At the r²SCAN level, CuCoCr2Te6 (space group P3m1) shows an E_form of -0.30 eV per atom.
According to r²SCAN, Ag2CdSiSeS3 (space group Cm, monoclinic) has an E_form of -0.53 eV per atom.